compound, symmetry, system, method, remark, ω_max(Γ) [cm-1]
Rh-Pt-Zn compound RhPt3Zn4, #123, "+3% shear, axes [100] and [001]", r2SCAN, without LO-TO splitting, 236